DFT results

crystal & symmetry & system & method & remark & quadrupolar coupling constant of ⁹¹Zr [MHz] & spin density integrated over the atom's Voronoi cell [electrons] \\
\hline
HfZrO4 & Pc & Y on Zr's site, polar orthorhombic phase, Hf and Zr in alternate (001) planes, charge 0, spin 1/2, about C1 symmetry, nucleus: Zr with 7 O at 1.98 to 2.27 Å, 3.12 Å from the atom with the most spin & r2SCAN on HSE06 geometries & a lower, rearranged state exists & 26.1 & -0.006 \\
m-O2Zr & - & La(Zr)–Nb(Zr) center, charge +1, spin 1/2, about C1 symmetry, nucleus: Zr with 7 O at 2.03 to 2.32 Å, 2.23 Å from the atom with the most spin & r2SCAN on HSE06 geometries & a lower, rearranged state exists & 25.6 & 0.004 \\